DFT results

Within r2SCAN meta-GGA, ZrO(SeO4) [C2/c] is found to have a mean Bader effective charge QB of Zr of 2.74 e, a mean Bader effective charge QB of Se of 3.08 e and a mean Bader effective charge QB of O of -1.16 e.

V5W4Zn [P4/mmm, #123] was studied in r2SCAN meta-GGA, where its real permittivity ε′ at 633 nm equals -2.8 and its imaginary permittivity ε″ at 633 nm equals 24.

Within r2SCAN meta-GGA, Sr2Cu3AuGe4 [P-4m2, #115] is found to have a free-carrier plasma frequency of 5.59 eV, an RMS Fermi velocity of 7.88 ×10⁵ m/s, a ρ·λ of 12.8 ×10⁻¹⁶ Ω m², a minimum plasma frequency of 4.64 eV, a Drude plasma energy (maximum over directions) of 6.02 eV and a figure of merit ρλ along the optimal transport axis of 11.1 ×10⁻¹⁶ Ω m².

Within r²SCAN+rVV10, Tl2InGaSe4 [I-4, #82] is found to have a theoretical lowest direct bandgap of 2.22 eV and a theoretical SOC-corrected band gap of 1.71 eV.

Mn2VSe6 [C2/m] was studied in r²SCAN+rVV10, where its C46 equals 12.2 GPa.

Within r2SCAN meta-GGA, Li3Tb2HoSe6 [C2/m, #12] is found to have an electron effective mass of 0.44 m_e.

BiScSe3 [R3m, #160] was studied in r²SCAN+rVV10 shifted to the HSE06 gap, where its static index of refraction (electronic only) equals 3.36, its high-frequency dielectric constant equals 11.3, its refractive index n (λ = 589 nm) equals 4.19, its double refraction at long wavelengths equals 0.128, its birefringence (λ = 589 nm) equals 0.372 and its direct absorption onset at α = 1 μm⁻¹ equals 1.75 eV.

copper(II) niobate (CuNb2O6) [P-1, #2] was studied in r²SCAN+U, where its mean-field ordering temperature equals 21 K, its paramagnetic Curie–Weiss temperature equals -29 K, its magnon band width equals 13 meV, its speed of the fastest magnons equals 12 km/s and its min. magnon speed equals 0.92 km/s.

YTi4Co5 [P4/mmm, #123] was studied in r2SCAN meta-GGA, where its Y 4d contribution to N(EF) in states per eV per Y atom equals 0.48, its Ti 3d contribution to N(EF) in states per eV per Ti atom equals 0.64 and its Co 3d contribution to N(EF) in states per eV per Co atom equals 0.19.

Rb2PbCd2Se4 [C2/m, #12] was studied in HSE06 hybrid DFT, where its theoretical E_gap equals 2.00 eV.

Within r2SCAN meta-GGA, Cu3SnSeS3 [Cm, #8] is found to have an unscreened Drude plasma energy of 2.90 eV, a smallest principal value of unscreened ħω_p of 2.83 eV, an energy of the lowest-lying plasmon of 1.24 eV, a transparency window width above the plasmon energy of 0.00 eV, a percentage of solar radiation absorbed by an opaque slab of 69 % and a T_lum (film thickness 10 nm) of 64 %.

Within r²SCAN+SOC, Cu3P8S6Cl3 [Pnma, #62] is found to have a valence-band spin splitting of 0.00 meV, a coefficient α of the SOC-induced valence-band spin splitting of 0.00 eV Å, a magnitude of the conduction-band spin splitting of 0.00 meV and a linear spin-splitting coefficient of the conduction band of 0.00 eV Å.

RhCu2Zn6 [C2/m, #12] was studied in r2SCAN meta-GGA, where its volume equals 13.2 Å^3/atom.

In2SnAs3 [Imm2, #44] was studied in r²SCAN+rVV10, where its n(As 4s) per atom summed over filled states equals 1.6, its centroid of the occupied As 4s PDOS (EF = 0) equals -11.65 eV, its n(As 4p) per atom summed over filled states equals 3.7 and its centroid of the occupied As 4p PDOS (EF = 0) equals -3.72 eV.

Ca2SnBiN [P4/mmm, #123] was studied in r2SCAN meta-GGA, where its n(Bi 6p) per atom summed over filled states equals 4.2, its centroid of the occupied Bi 6p PDOS (EF = 0) equals -2.61 eV, its n(N 2p) per atom summed over filled states equals 4.5 and its centroid of the occupied N 2p PDOS (EF = 0) equals -2.97 eV.

Within r2SCAN meta-GGA, K2RuCl2F4 [C2/m, #12] is found to have an energy offset ΔE to the next same-spin valence band of 0.01 eV.